{"formula": "rhombohedral Hf₂In₂N", "sg": "R3̄m", "case": "on the lattice of Ti2In2N", "xc": "DFT-r2SCAN", "average nearest-neighbor distance [angstrom]": 2.368, "⟨d⟩ from the Hf site to its 3 NNs [angstrom]": 2.185}
{"formula": "Cd2Ag3", "sg": "Immm", "case": "-4.5% uniaxial strain along [001], other dimensions held", "xc": "DFT-r2SCAN", "average nearest-neighbor distance [angstrom]": 2.832, "distance from cadmium to the closest atom in its first coordination shell [angstrom]": 2.826, "d_max from Cd to its first coordination shell [angstrom]": 2.984}
{"formula": "tetragonal ordered Cd₀.₅Hg₀.₅S", "sg": "I4̄2d", "case": "+1.5% biaxial strain in the (100) plane, other dimensions held", "xc": "DFT-HSE06", "average nearest-neighbor distance [angstrom]": 2.578, "distance from sulfur to the closest atom in its first coordination shell [angstrom]": 2.574, "d_max from S to its first coordination shell [angstrom]": 2.590}
{"formula": "tetragonal LiZn₂GaO₄", "sg": "I4̄2m", "case": "on the lattice of LiZn2AlO4", "xc": "DFT-r2SCAN", "average nearest-neighbor distance [angstrom]": 1.886, "⟨d⟩ from the Ga site to its 4 NNs [angstrom]": 1.850}